DFT (r2SCAN) predicts that Sn₃AlZr₅ [P6₃/mcm, hexagonal] has a near-Fermi-level density of states (DOS, window half-width ≈ 0.4 eV) of 0.618 states/eV per atom.
DFT-LDA predicts that Li substituting for W in WP2 [Cmc21] (25% Li) has a near-Fermi-level density of states (DOS, window half-width ≈ 0.4 eV) of 0.261 states/eV per atom.
vdW-DF2 predicts that a neutral Au vacancy (V_Au) in AuMg₃N [Pm3̄m, cubic] (40-atom host supercell) has a near-Fermi-level density of states (DOS, window half-width ≈ 0.4 eV) of 0.330 states/eV per atom.
HSE12 predicts that neutral B in an interstitial position (Bᵢ) in Al₂WTa₅C₄ [P3̄m1, trigonal] (48-atom host supercell) has a near-Fermi-level density of states (DOS, window half-width ≈ 0.4 eV) of 0.243 states/eV per atom.
hybrid DFT (HSE06) predicts that Li at the Cu position (Li_Cu) in Cu₂SrSi₂ [I4/mmm, tetragonal] (1 of 10 replaced) has a near-Fermi-level density of states (DOS, window half-width ≈ 0.4 eV) of 0.278 states/eV per atom.
MVS predicts that Zr at the Hf position (Zr_Hf) in Ti₃NbHfC₅ [I4mm, tetragonal] (1 of 5 replaced) has a near-Fermi-level density of states (DOS, window half-width ≈ 0.4 eV) of 0.200 states/eV per atom.
DFT (PBEsol) gives SnGe₅C₂ [P1, triclinic] a near-Fermi-level density of states (DOS, window half-width ≈ 0.4 eV) of 0.076 states/eV per atom.
DFT (PBEsol) gives Ni₇Sc₃B₂ [C2/m, monoclinic] a near-Fermi-level density of states (DOS, window half-width ≈ 0.4 eV) of 0.590 states/eV per atom.
hybrid DFT (HSE06) gives N at the C position (N_C) in Si₅C [Cmc2₁, orthorhombic] (1 of 6 replaced) a near-Fermi-level density of states (DOS, window half-width ≈ 0.4 eV) of 0.070 states/eV per atom.
GFN1-xTB (tight binding) gives Pt₅S₂Se₆Te₂ [Cm, monoclinic] a near-Fermi-level density of states (DOS, window half-width ≈ 0.4 eV) of 0.304 states/eV per atom.
r2SCAN+D3(BJ) gives Cu2ZnSnO4 [Pmm2] a near-Fermi-level density of states (DOS, window half-width ≈ 0.4 eV) of 0.148 states/eV per atom, a spin polarization near the Fermi level of -0.54 % and a maximum local spin moment of 0.628 Bohr magnetons.
DFT-LDA predicts that Ga₄V₈B₃C [R3m, rhombohedral] has a near-Fermi-level density of states (DOS, window half-width ≈ 0.4 eV) of 0.512 states/eV per atom.
DFT (PBEsol) gives neutral Ga on the Co site (Ga_Co) in Al₃GaCo₃ [R3̄m, rhombohedral] (28-atom host supercell) a near-Fermi-level density of states (DOS, window half-width ≈ 0.4 eV) of 0.555 states/eV per atom, a spin polarization near the Fermi level of 1.29 %, a cell spin magnetic moment of 1.434 Bohr magnetons and a maximum local spin moment of 0.248 Bohr magnetons.
DFT-LDA predicts that neutral Ca on the Mg site (Ca_Mg) (14-fold site) in Al₄Mg₈Ca [C2/m, monoclinic] (26-atom host supercell) has a near-Fermi-level density of states (DOS, window half-width ≈ 0.4 eV) of 0.401 states/eV per atom.
DFT (PBEsol) predicts that a neutral W vacancy (Vac_W) in W₂V₁₁ [R3̄m, rhombohedral] (52-atom host supercell) has a near-Fermi-level density of states (DOS, window half-width ≈ 0.4 eV) of 1.115 states/eV per atom.
DFT (r2SCAN) gives CdI2-type HfTe₂ a near-Fermi-level density of states (DOS, window half-width ≈ 0.4 eV) of 0.195 states/eV per atom.
DFT (PBEsol) predicts that V substituting for In in TiAl3-type Pd3In [I4/mmm] (1 in 8) has a near-Fermi-level density of states (DOS, window half-width ≈ 0.4 eV) of 0.630 states/eV per atom, a spin polarization near the Fermi level of 7.81 % and a maximum local spin moment of 0.929 Bohr magnetons.
DFT (r2SCAN) gives In₂Ir₃Zr₂ [Cm, monoclinic] a near-Fermi-level density of states (DOS, window half-width ≈ 0.4 eV) of 0.525 states/eV per atom.
DFT-LDA gives Al₃IrHf₃Si₂ [P31m, trigonal] a near-Fermi-level density of states (DOS, window half-width ≈ 0.4 eV) of 0.580 states/eV per atom.
DFT (PBEsol) predicts that Ca at the Pd position (Ca_Pd) in 1T-PdTe₂ (1 of 9 replaced) has a near-Fermi-level density of states (DOS, window half-width ≈ 0.4 eV) of 0.557 states/eV per atom.
HISS gives Tl at the In position (Tl_In) (site 2 of 2) in InZr₃ [P6₃/mmc, hexagonal] (1 of 8 replaced) a near-Fermi-level density of states (DOS, window half-width ≈ 0.4 eV) of 0.685 states/eV per atom.
HSE03 predicts that Pt substituting for Ge (site 2 of 2) in Pd2Ge [P31m] (1 in 9) has a near-Fermi-level density of states (DOS, window half-width ≈ 0.4 eV) of 0.299 states/eV per atom.
HSE03 predicts that W at the Nb position (W_Nb) (4-fold site) in Nb₅Si₃ [Fmmm, orthorhombic] (1 of 20 replaced) has a near-Fermi-level density of states (DOS, window half-width ≈ 0.4 eV) of 0.380 states/eV per atom.
v2-sregTM gives V₄C₃ [Cmmm, orthorhombic] a near-Fermi-level density of states (DOS, window half-width ≈ 0.4 eV) of 0.590 states/eV per atom.